Simulation summary

transition-state theory on rev-vdW-DF2//r2SCAN+rVV10 predicts that the etch step *WCl + *Cl → WCl2(g) (the W is an adatom, and takes Cl from the terrace) on W(110) bearing 0.9 terrace Cl per nm² (1.13 nm² surface cell) (remark: not checked against measurements; a higher saddle may lie on the way; the products lie above the transition state) has a log10 of the rate coefficient for barrier crossing in s⁻¹ at 25 °C of 1.4, a log10 of the rate coefficient for barrier crossing in s⁻¹ at 250 °C of 6.2 and a log10 of the rate coefficient for barrier crossing in s⁻¹ at 600 °C of 8.7.
vdW-DF2 predicts that B2H6 adsorbed on Ru(0001), with a quarter layer of O in hcp hollows (2×2) (coverage 0.99 per nm², reacted: split into B2H5 (on Ru) and H (on Ru), 2 B-H bonds opened) (remark: not checked against measurements; other products may be lower) has a reactive adsorption energy from the gas (negative if exothermic) of -0.18 eV.
r2SCAN+rVV10 predicts that SiMe2(NMe2)2 adsorbed on TiN(111), with a full layer of O in the places of the next N, and H on one O in three (non-dissociative adsorption, θ = 1.08 nm⁻²) (remark: an idealized termination; at best metastable, as a reacted form is lower in r2SCAN+rVV10) has an E_def(surface) of 0.27 eV, an energy cost of distorting the adsorbate from its free geometry to its adsorbed geometry of 0.18 eV, an interaction energy (E_int) of the distorted fragments, adsorbate and surface of -1.63 eV and an E_ads,nl (nonlocal dispersion part of the adsorption energy) of -0.61 eV.
PBEsol ΔSCF on r2SCAN+rVV10 geometries gives a C atom (in C3H9Si; bonded to 3 H and Si; C-Si 1.86 Å; one of 2 alike) of reacted SiMe3Cl (split into C3H9Si (on O) and Cl (on Hf)) on fluorinated monoclinic HfO2(001), with 7.6 bridging F per nm² (coverage 0.95 per nm²) (remark: its lab check passed, but had no case like this; one of several forms of this termination; the surface is metastable, as it has a lower form; other products may be lower) a C 1s BE (vs. E_vac of the adsorbate-free surface, one-point calibration to experiment) of 289.34 eV.
ωB97M-V/SMD//B3LYP-D4 gives the aqueous cleavage of the Si-C bond of Si(OH)3-CH2NH2 (a cluster model of a low-k film, as made or after a plasma) by acid hydrolysis with H3O⁺ (3 further explicit waters, etchant at 1 mol/L, associative path) (remark: this method missed its lab check) an electronic energy of the pre-reaction complex with respect to the separated reactants of -122.1 kJ/mol, an electronic energy change from the separated reactants to the first transition state (forming the Si-O bond) of -86.3 kJ/mol, a ΔEel(separated reactants → intermediate adduct) of -89.1 kJ/mol, a relative electronic energy of TS2 (Si–C scission with 2 H transfers, separated reactants = 0) of 41.0 kJ/mol and an electronic energy of the exit-channel complex relative to the separated-reactant asymptote of -228.6 kJ/mol.
HSE06 on r2SCAN geometries gives an O atom (bonded to 2 In, 1 Ga and 1 Zn; 2.64 Å from the defect) at interstitial H (charge -1; as H on metal; nearest metals In at 1.8 Å, In at 1.8 Å, Ga at 2.7 Å, Ga at 3.1 Å and In at 3.2 Å) in InGaZnO4 in the amorphous state (remark: such values missed their lab check; a learned potential made the glass; usually not the lowest form at this charge; the sign means little, as η is near 1) a ¹⁷O quadrupolar coupling constant C_Q of -1.42 MHz.
HSE06 on r2SCAN geometries gives a Ga atom (bonded to 5 O; 3.86 Å from the defect) at an O vacancy holding one H (charge -1; as H on metal; the missing O was bonded to 4 Ga; nearest metals Ga at 1.2 Å, Ga at 1.5 Å, Ga at 3.2 Å, Ga at 3.4 Å and Ga at 3.4 Å) in amorphous Ga2O3 (remark: such values missed their lab check; a learned potential made the glass; metals trap two of the electrons, and in HSE06 such forms are almost never as stable as charge +1) a ⁷¹Ga C_Q of 14.9 MHz.
PBE0-D3(BJ)/SMD//B3LYP-D4 with no outer waters predicts that the aqueous conversion of [Ni(OH)3(H2O)3] (octahedral, doublet) to [Ni(OH)3(H2O)2] (square pyramidal, doublet) (water gained or lost referenced to the liquid) (remark: not checked against measurements) has a standard ΔG at 25 °C of -2.0 kJ/mol.
rev-vdW-DF2 predicts that Hacac adsorbed on Ni/Si-terminated NiSi(111) (Hacac: acetylacetone (enol)) has a shortest C–Si bond length between adsorbate and surface of 1.94 angstrom, a shortest O–Si bond length between adsorbate and surface of 1.76 angstrom, a shortest O–Ni bond length between adsorbate and surface of 2.10 angstrom, a d_max(C-C) within the adsorbate of 1.55 angstrom and a maximum C–O bond distance in the adsorbate of 1.51 angstrom.
scalar-relativistic LDA gives an isolated pair of neutral Mo and Sb atoms (lowest electronic state found, relative to the separate atoms) (remark: not checked against measurements) an interaction energy at a separation of 0.35 Å of 8379.5 eV, an interaction energy at a separation of 0.4 Å of 5745.2 eV, an interaction energy at a separation of 0.45 Å of 4117.2 eV, an interaction energy at a separation of 0.5 Å of 3057.8 eV, an interaction energy at a separation of 0.6 Å of 1755.8 eV and an interaction energy at a separation of 0.7 Å of 1016.0 eV.
rev-vdW-DF2 with HSE06 band edges gives Cu on Ti's site in cubic SrTiO3 (Pm-3m) (with the pure elements as reservoirs) (remark: not checked against measurements) a formation energy with the Fermi level at midgap of 8.90 eV and a favored charge state for the Fermi level at the gap center of -1 e.
r2SCAN+rVV10//rev-vdW-DF2 predicts that the sublimation 1/3 Ga3(C6H14Sb)3(Me)6(s) → GaC8H20Sb(g) (C6H14Sb has SMILES C[CH](C)[Sb-][CH](C)C) (molecular crystal, space group P21/c, Z = 4 in the primitive cell) (remark: the same calculation in rev-vdW-DF2 missed its lab check on differences between like compounds) has a sublimation energy excluding zero-point and thermal contributions of 150.9 kJ/mol and an approximate solid-to-gas enthalpy change at 298 K (static energy change − 2RT) of 146.0 kJ/mol.
PBEsol predicts that a cluster of 3 Ru atoms on the bare RuO2(110) surface (most favorable lying-down configuration) (remark: the slab's magnetism may be an artefact) has a min. d(Ru–Ru), intracluster of 2.31 angstrom, a min. distance to a surface oxygen atom of 1.91 angstrom, a Bader net charge on the supported cluster (positive = electron-deficient) of 1.65 e, a net Hirshfeld spin moment of the cluster of 0.0 Bohr magnetons and a cluster adhesion energy referenced to the unrelaxed gas-phase cluster in its supported shape (positive means bound) of 9.06 eV.
PBEsol gives the band of the Ge-H stretch of GeH bonded to Ge and two Si (one mode per cell) at the reacting site after the step NH3(g) → NH2* + H* (at the two atoms of one dimer (bare Ge and bare Ge)) on otherwise H-covered Si(001)-2×1 (2.4 nm² cell) (remark: not checked against measurements; the product may have lower forms; rough, from few k-points) a per-cell infrared absorption intensity summed over x and y in the surface plane of 48 km/mol.
a collision-limit estimate on PBE0-D3(BJ) gives the gas-phase reaction [Mo(OEt)5]2 → 2 Mo(OEt)5 (remark: not checked against measurements; a ground state's spin is unsure; at the collision or kT/h limit) an upper limit of log10 k∞ (k∞ in s⁻¹) at 400 °C of 13.1.
LAK on r2SCAN geometries gives a Zn atom (bonded to 4 O; 3.20 Å from the defect) at interstitial H (charge -1; as H on metal; nearest metals Ga at 1.6 Å, Zn at 2.1 Å, In at 2.7 Å, Zn at 3.2 Å and Ga at 3.3 Å) in non-crystalline In–Ga–Zn oxide with [In]:[Ga]:[Zn] = 1:3:6 (remark: such values missed their lab check; a learned potential made the glass; usually not the lowest form at this charge; includes a lasting rearrangement of the glass; the sign means little, as η is near 1) a ⁶⁷Zn C_Q of -20.1 MHz.